DFT results

According to PET-OMat-S (machine-learned potential), CsRbTl2Cl6 (F-43m) has a highest zone-centre vibration of the computed cell of 226.9 cm⁻¹.
At the GGA-PBE level, InGa3Sb4 (P-43m) (remark: doubtful) shows a highest zone-centre vibration of the computed cell of 188.4 cm⁻¹.